- LiAgScAlSe4 [I-4, tetragonal]: PBEsol mean atomic volume 24.7 A^3/atom
- ordered Ga0.8Al0.2As0.4Sb0.6 [Cm, monoclinic], neutral Al antisite on the Ga site (AlGa) (next to 4 Sb), 30-atom supercell, referenced to the pure elements: r2SCAN E_form -0.04 eV
- Sc2Au3In(10-10) surface [P-3m1, trigonal], t_film = 8.2 Å: r2SCAN+SOC calculated band-gap energy 0.00 eV
- PtSTe [C2/m, monoclinic], neutral Pt vacancy defect (VPt), periodic cell with 36 atoms: r2SCAN+D3(BJ) average outward displacement of the defect's nearest neighbors 0.007 Å, displacement d_max of the most displaced host atom 0.511 Å
- Mg3Zr4 [I4/mmm, tetragonal]: PBEsol formation enthalpy -0.02 eV atom⁻¹
- LuScCu2O2SeS [Imm2, orthorhombic]: SevenNet-0 (machine-learned potential) formation enthalpy -1.94 eV atom⁻¹
- AuAlClBr3, I substituting for Br (site 2 of 3) in a sheet, 1 in 18: LDA (remark: doubtful) electron affinity 3.85 eV
- Ti6Ga2C [P-62m, hexagonal], Zr substitutional on Ti (ZrTi) (14-fold site), substituted fraction x = 1/18: HSE06 substitutional energy 0.57 eV